First-principles data

We ran DFT (PBEsol) on B randomly substituted for Si in cobalt disilicide in Fm-3m (12.1 per 100 lattice sites, or 18% of the Si sites) (remark: many defects may have changed form on relaxing) and found that its typical nearest-neighbor distance d(B–B) is 3.08 Å, its typical separation of B from its nearest Co neighbour is 2.04 Å, its typical separation of B from its nearest Si neighbour is 2.21 Å, its typical nearest-neighbor distance d(Co–Co) is 2.95 Å, its typical separation of Co from its nearest Si neighbour is 2.23 Å and its typical nearest-neighbor distance d(Si–Si) is 2.50 Å.
When the WCl6* + Al* → WCl5* + AlCl* step on the (110) surface of W is calculated with harmonic transition-state theory on RPBE//rev-vdW-DF2 (remark: a lower minimum lies just before the saddle; the saddle is mainly another motion than the bond's breaking; further bonds break past the saddle), the log10 k_fwd (s⁻¹ per site, unit coverages) at 200 °C is 12.2, the log10 k_fwd (s⁻¹ per site, unit coverages) at 300 °C is 12.2 and the log10 k_fwd (s⁻¹ per site, unit coverages) at 400 °C is 12.2.
When a C atom (bonded to 3 H and N; one of 6 alike) of intact adsorbed ZrCp(NMe2)3 on clean (0001) surface of ruthenium (coverage 0.99 per nm²) is calculated with r2SCAN on r2SCAN+rVV10 geometries, the ground-state q_Bader(C) is 0.33 e, the final-state Bader charge of C, including the core-hole charge is -0.78 e, the ΔN_Bader of the adsorbate (core-hole state minus ground state, overestimates charge transfer) is 0.62 and the initial-state ΔBE(C 1s) range across like atoms (max − min) is 0.11 eV.
We ran RPBE//rev-vdW-DF2 on the elementary step Al(CH3)Cl* → Al(CH3)* + Cl* at the Al/Ni-terminated (110) surface of NiAl (remark: no saddle was found on the path) and found that its peak energy of the proposed reaction pathway with respect to the adsorbed reactant is 0.51 eV.
We ran r2SCAN meta-GGA on N on O's site next to Sc on Hf's site in monoclinic HfO2 in P21/c (charge +1, at a 3-fold site of O, C1 symmetry, local vibrational mode: the only one, mainly a stretch of O-N) (remark: its lab check passed, but had no case like this) and found that its change in harmonic vibrational frequency on ¹⁵N labelling of the ¹⁴N atom of the defect is -17.9 cm⁻¹ and its ¹⁶O → ¹⁸O isotope shift of the harmonic frequency for an O atom 1.40 Å from the defect N atom is -23.3 cm⁻¹.
When bis(ethylcyclopentadienyl)ruthenium adsorbed on a full inhibitor layer of butylphosphonic acid (bound by BuPO3H2 → PC4H10O3* + ½ H2; 5.9 per nm²), less one molecule per cell, on bare Mo(110) (1.54 nm² cell) is calculated with optB88-vdW//r2SCAN+rVV10 (remark: not checked against measurements; the reference layer relaxed to a lower form), the E_ads of the molecule (negative = bound) is -0.86 eV.
When the splitting of MoCl(g) into atomic molybdenum and atomic chlorine is calculated with B2GP-PLYP-D3(BJ)//ωB97X-D3(BJ) (remark: not checked against measurements), the energy required to break the bond at T = 0 K is 3.84 eV.
When perovskite SrTiO3 with 4 Ca for Sr in 8 formula units (one quasi-random cell, (001) film at +2% biaxial strain, space group Pm, pseudocubic axes a ≤ b) is calculated with PBEsol on r2SCAN+rVV10 geometries (remark: not checked against measurements; for one orientation of the dopants), the average a-axis dynamical effective charge of titanium is 5.51 e, the average Born effective charge of Ti along the b axis is 6.04 e, the avg. Ti Born effective charge (BEC, cc component) is 6.72 e, the average a-axis dynamical effective charge of oxygen is -2.70 e, the average Born effective charge of O along the b axis is -2.87 e and the avg. O Born effective charge (BEC, cc component) is -3.07 e.